DFT results

Zr2ZnAl intermetallic (No. 139), (100) facet, 10.7 Å thick by r2SCAN+SOC => work function 3.84 eV
Mg2Pd4In3 intermetallic (No. 164), (11-20) facet, 9.1 Å thick by r2SCAN+SOC => work function 4.32 eV
TiZnGa, (11-20) film, about 8 Å thick, with Al for the outermost Ga by vdW-DF2 => work function 4.74 eV
ScTi3 intermetallic, (001)-oriented slab, t_film ≈ 9 Å, surface ∥ parent {0001}_hex by r2SCAN meta-GGA => work function 4.12 eV
Au3SnSb2 (I4/mmm), (100) surface, 4.0 Å film by vdW-DF2 => work function 4.69 eV
LaIr2B2C (I4/mmm), (100) surface, 9.6 Å film by HSE06 hybrid DFT => work function 4.04 eV
NiAgZn4 intermetallic (No. 12), (100) facet, 4.3 Å thick by DFT (PBEsol) => work function 3.78 eV
Ta4SnC2P (No. 187), (11-20) facet, 4.9 Å thick by DFT (PBEsol) => work function 3.94 eV
Ge2SeTe (R3m), sheet, 2 layers by LDA+SOC (remark: doubtful) => work function 3.78 eV
V4SnC2Se (P-6m2), (11-20) surface, 4.6 Å film by HISS => work function 4.24 eV
TiIrGe (titanium iridium germanide) (No. 187), (11-20) facet, 8.5 Å thick by HSE06 hybrid DFT => work function 4.60 eV
Zr2InN (zirconium indium nitride) (No. 63), (001) facet, 9.2 Å thick by r2SCAN meta-GGA => work function 3.45 eV
NiCu3Al3 intermetallic (No. 160), (11-20) facet, 5.4 Å thick by DFT (PBEsol) => work function 4.17 eV
Fe4Pt3Ni intermetallic (No. 123), (110) facet, 3.8 Å thick by r2SCAN meta-GGA => work function 4.85 eV
In2Au2Sn intermetallic (No. 11), (010) facet, 9.4 Å thick by BEEF-vdW => work function 4.49 eV
Sr3Cu2In4 intermetallic (No. 12), (110) facet, 8.6 Å thick by HSE06 hybrid DFT (remark: doubtful: the cells may differ in a second way, such as a distortion that only some of them made, so their differences needn't come from the stated change) => work function 3.16 eV
TaNiSi (tantalum nickel silicide) (No. 189), (10-10) facet, 10.6 Å thick by HSE06 hybrid DFT => work function 3.75 eV
NbWPd2Si2 (niobium tungsten palladium silicide) (No. 11), (010) facet, 5.5 Å thick by vdW-DF-cx => work function 4.45 eV
Hf2VSe3Te3 (No. 8), nanosheet, 2-layer stack by vdW-DF-cx (remark: doubtful) => work function 5.28 eV
Pt2Cu (Cmcm), (001) surface, 5.8 Å film by DFT (PBEsol) => work function 5.52 eV
LaNi4In6 (I-42m), (001) surface, 4.7 Å film by HSE06 hybrid DFT => work function 4.03 eV
Hf3TaMn4 (P4/mmm), (110) surface, 4.4 Å film by r2SCAN meta-GGA (remark: doubtful) => work function 4.27 eV
AlBiS2 (aluminum bismuth sulfide) (No. 166), (11-20) facet, 8.7 Å thick by r2SCAN+SOC => work function 5.07 eV
TiTaZnC, (11-20) film, about 9 Å thick (on the ordered crystal's own axes), with Hf for the outermost Ti by DFT (PBEsol) => work function 3.20 eV
TiZnBi, (001) film, about 14 Å thick ({001} on the underlying tetragonal axes), with Sn for the outermost Bi by HSE06 hybrid DFT (remark: doubtful) => work function 4.37 eV
HfTa2Nb2C5 (hafnium tantalum niobium carbide) (No. 12), (001) facet, 10.0 Å thick by DFT (PBEsol) => work function 3.88 eV
W2Cr intermetallic, (101)-oriented slab, parent-cubic {310} orientation, thickness of about 12 Å, with replacement of the outermost tungsten by silicon by HSE06 hybrid DFT => work function 4.63 eV
Ba3RhC3N3 (No. 176), (0001) facet, 8.6 Å thick by vdW-DF-cx => work function 1.11 eV
Zr2TaS6 (C2/m), sheet, 1 layer by rVV10 (remark: doubtful) => work function 5.40 eV
Ti2MoAu intermetallic (No. 225), (110) facet, 8.9 Å thick by r2SCAN+SOC => work function 4.53 eV
Mo2AlC (molybdenum aluminum carbide) (No. 160), (11-20) facet, 9.0 Å thick by r2SCAN+SOC => work function 3.99 eV
ZrTaAlC (P63mc), (10-10) surface, 10.9 Å film by HSE06 hybrid DFT => work function 3.97 eV